crystal	space group	theory	result
rhombohedral ZnAgPdLa	R3m	r2SCAN	absolute value of eQV_zz/h at the zinc nucleus 22.3 MHz; highest NQR transition frequency for Zn 6.70 MHz
cubic MoSCl	F-43m	r2SCAN	absolute value of eQV_zz/h at the sulfur nucleus 6.86 MHz; highest NQR transition frequency for S 3.43 MHz; principal EFG component V$_{zz}$ at the Cl site -8.31 ×10²¹ V/m²; Cl quadrupolar asymmetry parameter η$_Q$ 0.00; absolute value of eQV_zz/h at the chlorine nucleus 16.4 MHz; highest NQR transition frequency for Cl 8.21 MHz